When an O atom (bonded to 2 In, 1 Ga and 1 Zn; 3.69 Å from the defect) at an O vacancy (charge 0; the missing O was bonded to 1 In and 3 Ga; nearest metals Ga at 1.8 Å, Ga at 2.3 Å, Ga at 2.3 Å, In at 2.4 Å and Ga at 3.6 Å) in a-InGaZnO₄ is calculated with LAK on r2SCAN geometries (remark: such values missed their lab check; a learned potential made the glass; it may ionize in a larger cell), the quadrupole coupling C_Q of ¹⁷O is 2.53 MHz.